{"formula": "CaGe2S5", "sg": "Fd-3m", "xc": "hybrid DFT (HSE06)", "theoretical VBM–CBM gap [eV]": 3.14}
{"formula": "Ba3I3Sb", "sg": "Pmmm", "xc": "DD-RSH-CAM with spin-orbit coupling", "theoretical VBM–CBM gap [eV]": 2.12}
{"formula": "zinc gallium titanium nitride (ZnGa2TiN4)", "sg": "I-42m", "xc": "DD-r2SCANH with spin-orbit coupling", "theoretical VBM–CBM gap [eV]": 4.26}
{"formula": "BaN6", "sg": "C2/m", "xc": "hybrid DFT (HSE06)", "theoretical VBM–CBM gap [eV]": 4.96}
{"formula": "rhombohedral AlBiO3", "xc": "hybrid DFT (HSE06)", "theoretical VBM–CBM gap [eV]": 3.96}
{"formula": "BH3O3", "sg": "R-3", "xc": "hybrid DFT (HSE06)", "theoretical VBM–CBM gap [eV]": 7.93}
{"formula": "Mg-Al compound MgAl2", "sg": "I4_1/amd", "xc": "DFT (r2SCAN)", "theoretical VBM–CBM gap [eV]": 0.00}
{"formula": "Pt-Cd-Ga compound Pt3CdGa2", "sg": "R3m", "xc": "DFT (r2SCAN)", "theoretical VBM–CBM gap [eV]": 0.00}
{"formula": "indium gallium oxide (InGaO3)", "sg": "Ibca", "xc": "hybrid DFT (HSE06)", "theoretical VBM–CBM gap [eV]": 3.03, "measured": "InGaO3 (β-Ga2O3 type, C2/m): band gap 3.3 eV (approximate)"}
{"formula": "silver gold fluoride (AgAuF4)", "sg": "C2/m", "xc": "DD-r2SCANH with spin-orbit coupling", "theoretical VBM–CBM gap [eV]": 3.50}
{"formula": "AsF6K", "sg": "R-3", "xc": "hybrid DFT (HSE06)", "theoretical VBM–CBM gap [eV]": 8.27}
{"formula": "Br2Sn2Te", "sg": "R-3m", "xc": "rev-vdW-DF2", "theoretical VBM–CBM gap [eV]": 1.14}